Calculated properties

TM gives alpha-V₃S a density of states within about 0.4 eV of the Fermi energy of 0.812 states/eV per atom.
HSE gives rhombohedral Sc₄Ag₂HgAl (R3̄m) an atomic volume of 20.5 Å3/atom.
LDA predicts that orthorhombic YSi₂ (Cmcm) has a theoretical VBM–CBM gap of 0.00 eV. Measurements on YSi2 (phase not stated) find a band gap of 0 eV (metallic, no gap).
r²SCAN gives rhombohedral Mn₂CrGeS₆ (R3) (+1.5% [0001] uniaxial strain) a magnetic moment of 1.00 μ_B/atom.